{"formula": "lithium diselenide", "sg": "P63/mmc, #194", "xc": "DFT-r2SCAN", "net magnetic moment [μB/atom]": 0.00}